Simulation summary

[r²SCAN] TaLi₃O₄ (No. 13): bulk modulus B_0 = 101 GPa
[r2SCAN+rVV10] Hg₂GeTe₄ (No. 121): density ρ = 6.85 g/cc, E_hull (compound itself excluded from the hull) = 23 meV atom⁻¹, atomisation energy per atom = 2.31 eV per atom
[r2SCAN+U] Nb₄GaCu₈Y₃Sr₈O₃₂ (No. 44): bulk modulus B_0 = 138 GPa
[r²SCAN] Rh₂Li₂C (No. 123), face: (1 1 3): contribution of {113} to the surface area of the equilibrium crystal shape (ECS) = 11.9 %